Computed values

formula  space group  case  functional  remark  substitution energy [eV]
Bi2VAsO8  C2  Si substituting for Bi (site 2 of 2), 1 in 4  DFT-PBEsol  doubtful: it includes the strain energy of another functional's geometry  -0.24
zinc-blende SiGe  F-43m  Ga-on-Si substitution, 1 in every 16 substituted  SevenNet-0 (machine-learned potential)  -  -0.05
CaIn2 intermetallic  P63/mmc  Sc-on-Ca substitution, 1 in every 12 substituted  SCAN  doubtful: it includes the strain energy of another functional's geometry  0.87
Cu3Pt intermetallic  Pm-3m  Ga-on-Cu substitution, 1 in every 24 substituted  PET-OMat-S (machine-learned potential)  -  -1.06
FeNi2 intermetallic  I4/mmm  Mn-on-Fe substitution, 1 in every 9 substituted  DFT-PBEsol  -  0.27
cadmium oxide CdO  Fm-3m  P-on-O substitution, 1 in every 16 substituted  DFT (LDA)  doubtful: it includes the strain energy of another functional's geometry  4.48
strontium phosphide Sr3P4  Cc  Si-on-P substitution (8-fold site), 1 in every 16 substituted  DFT-PBE  doubtful: it includes the strain energy of another functional's geometry  1.20
NaLiNb2Br12  Pc  Te substituting for Br (site 4 of 12), 1 in 24  r2SCAN+D3(BJ)  doubtful: it includes the strain energy of another functional's geometry  2.40
Co4GeSi3  R3  Ni substituting for Co (next to 6 Co, 1 Ge and 6 Si), 1 in 16  MACE-MPA-0 (machine-learned potential)  -  0.18
nickel indium arsenide Ni6InAs  P4/mmm  Al-on-In substitution, 1 in every 4 substituted  DFT (LDA)  doubtful: it includes the strain energy of another functional's geometry  -1.50
W4S7Te  P3m1  Cl substituting for S (site 2 of 7), 1 in 21  DFT (LDA)  doubtful: it includes the strain energy of another functional's geometry  1.53
Bi2Sb2Se3Te3  -  I-on-Te substitution (site 2 of 3) in a sheet, 1 in every 6 substituted  DFT-PBE  doubtful: it includes the strain energy of another functional's geometry  0.08
molybdenum tin sulfide MoSn3S8  R-3m  P-on-S substitution (next to 3 Sn), 1 in every 16 substituted  PET-OMAD-S (machine-learned potential)  -  1.41
B3C6PN2  P1  S-on-N substitution (site 2 of 2), 1 in every 8 substituted  rev-vdW-DF2  doubtful: it includes the strain energy of another functional's geometry  4.53
W2MoSi6  C222  Nb substituting for Mo, 1 in 4  r2SCAN+SOC  -  -0.32
FeTe  Cmme  In substituting for Fe, under -2.4% of biaxial strain in the (001) plane, 1 in 16  DFT-r2SCAN  doubtful: it includes the strain energy of another functional's geometry  1.21
SnGeSeTe  R3m  P substituting for Te, 1 in 7  DFT-PBEsol  -  0.69
TaFe2  Fd-3m  Nb substituting for Ta, 1 in 8  DFT-PBEsol  -  0.19
CdI2-type MgBr2  -  Se-on-Br substitution, doped at 1 in 18, biaxially strained by -0.5% in the (0001) plane  PET-OMat-S+D3(BJ) (machine-learned potential)  -  2.64
calcite-type InBO3  -  Hg-on-B substitution, 1 in every 8 substituted  DFT-r2SCAN  -  10.09
β-Si3N4  -  C-on-N substitution (site 1 of 2), 1 in every 16 substituted  DFT-PBE  doubtful: it includes the strain energy of another functional's geometry  3.42
AgCuAl6 intermetallic  P4/mmm  Pt-on-Cu substitution, 1 in every 4 substituted  SevenNet-0 (machine-learned potential)  -  -1.59
gallium phosphide GaP  R-3m  As-on-P substitution, doped at 1 in 14, biaxially strained by +0.75% in the (0001) plane  PET-MAD-S 1.6+D3(BJ) (machine-learned potential)  -  0.22
TaSiC2  P3m1  P-on-C substitution (site 1 of 6), 1 in every 24 substituted  DFT-r2SCAN  -  0.50
Ge3Si3N8  Pm  Bi-on-Si substitution (site 1 of 3), 1 in every 6 substituted  DFT-r2SCAN  doubtful: it includes the strain energy of another functional's geometry  7.78
gallium nitride GaN  -  C-on-N substitution, 1 in every 18 substituted  PBE+D3(BJ)  doubtful: it includes the strain energy of another functional's geometry  3.59
cubic perovskite BaRuO3  -  Na-on-Ba substitution, 1 in every 7 substituted  MACE-MPA-0 (machine-learned potential)  -  2.98
CaAg intermetallic  Cmcm  Ga-on-Ag substitution, 1 in every 12 substituted  DFT-r2SCAN  doubtful: it includes the strain energy of another functional's geometry  -0.24
W2AlGaB2  C2  Zn substituting for Al, 1 in 5  DFT-PBE  -  0.44
Zr3CN2  I4/mmm  O-on-N substitution, 1 in every 10 substituted  WC  doubtful: it includes the strain energy of another functional's geometry  -1.35
Zn2SnGeN4  Pc  Sb-on-Ge substitution, 1 in every 4 substituted  r2SCAN+SOC  -  2.83
GeSb2SeTe3  -  Bi-on-Te substitution (next to 3 Ge) in a sheet, 1 in every 12 substituted  DFT-PBEsol  -  1.02